Calculations on AgBi8Sc7(BO3)16 [P-1] with DFT-r2SCAN yield a bulk modulus of 144 GPa. Calculations on LiZnSnSbO6 [R3] with r2SCAN+rVV10 yield a bulk modulus of 134 GPa. Calculations on NaAlSi2As4 [I-4] with DFT-r2SCAN yield a bulk modulus of 63 GPa. With r2SCAN+rVV10, we obtain for Si2As2O7 [P-1] a bulk modulus of 9 GPa. Calculations on PbSi2O5 [Pnma] with DFT-r2SCAN yield a bulk modulus of 37 GPa. Calculations on intermetallic PdCu4AgAu6 [Pmmm] with DFT-r2SCAN yield a bulk modulus of 153 GPa. Calculations on CrSe2 [C2/m] with DFT-r2SCAN yield a bulk modulus of 25 GPa. With DFT-r2SCAN, we obtain for ordered Na0.5Li0.5AlTe2 [I-4] a bulk modulus of 28 GPa. With r2SCAN+rVV10, we obtain for Sr2SiS4 [P2_1/m] a bulk modulus of 42 GPa. With DFT-r2SCAN, we obtain for the aluminum ruthenium oxide Al3RuO6 [R-3c] a bulk modulus of 257 GPa. With DFT-r2SCAN, we obtain for intermetallic Mg2Ni3Pt [R-3m] a bulk modulus of 135 GPa. With DFT-r2SCAN, we obtain for NiIrSn2 [P-3m1] a bulk modulus of 140 GPa. With DFT-r2SCAN, we obtain for the rhenium platinum carbide Re2PtC [R-3m] a bulk modulus of 354 GPa. With DFT-PBEsol, we obtain for the titanium ruthenium antimonide Ti16Ru15Sb [Fm-3m] a bulk modulus of 224 GPa. Calculations on ScNi4Ge [Cmmm] with DFT-r2SCAN yield a bulk modulus of 175 GPa. With DFT-r2SCAN, we obtain for ScHfPd2 [Fm-3m] a bulk modulus of 141 GPa.